formula, space group, case, functional, result
WS2, -, "sheet, +3% biaxial strain in its plane", PET-OMat-S+D3(BJ) (machine-learned potential), min. optical phonon freq. at Γ (imag. as negative) 282.5 cm⁻¹
AlFeO3, R32, P = 2 GPa, PBEsol, min. optical phonon freq. at Γ (imag. as negative) 212.7 cm⁻¹
SiGe, Pmma, under biaxial strain of -1.2% in the (100) plane, MACE-MPA-0 (machine-learned potential), min. optical phonon freq. at Γ (imag. as negative) 106.9 cm⁻¹
LiRh, P-6m2, -1% biaxial strain in the (0001) plane, PBEsol, min. optical phonon freq. at Γ (imag. as negative) 180.4 cm⁻¹
WC-type molybdenum mononitride, -, -, PET-OMat-S (machine-learned potential), min. optical phonon freq. at Γ (imag. as negative) 372.3 cm⁻¹
SnTiRu, P6_3/mmc, -, PET-OMat-S (machine-learned potential), min. optical phonon freq. at Γ (imag. as negative) -85.99 cm⁻¹
Ge5S2Se3, R-3m, -, PET-OMat-S (machine-learned potential), min. optical phonon freq. at Γ (imag. as negative) -115.2 cm⁻¹
Nb2W2Se7Te, P3m1, -, GFN1-xTB (tight binding), min. optical phonon freq. at Γ (imag. as negative) 10.17 cm⁻¹
AgW4Ta3, Pm, -, EAM (force field), min. optical phonon freq. at Γ (imag. as negative) 62.54 cm⁻¹
Sr6CN2S, P4/mmm, -, PET-MAD-S 1.6 (machine-learned potential), min. optical phonon freq. at Γ (imag. as negative) -114.1 cm⁻¹
CaTaO3, Pm-3m, -, PBEsol, min. optical phonon freq. at Γ (imag. as negative) -83.79 cm⁻¹
In4Te2SeS, P3m1, -, LDA, min. optical phonon freq. at Γ (imag. as negative) 19.10 cm⁻¹
palladium ditelluride (PdTe2), Pa-3, -, r2SCAN, min. optical phonon freq. at Γ (imag. as negative) 62.02 cm⁻¹
SnSi3O8, Cmmm, -, PBEsol, "min. optical phonon freq. at Γ (imag. as negative) 176.9 cm⁻¹; relative permittivity εr (electronic contribution, averaged over directions) 3.752"
Zn2HgCdS4, Cm, -, PBE, min. optical phonon freq. at Γ (imag. as negative) 30.86 cm⁻¹
vacancy-ordered double perovskite cesium hafnium iodide, -, -, PBEsol, "min. optical phonon freq. at Γ (imag. as negative) 14.59 cm⁻¹; relative permittivity εr (electronic contribution, averaged over directions) 4.506; zero-frequency electronic refractive index (directional average) 2.123; Δn (ne − no) 0.000"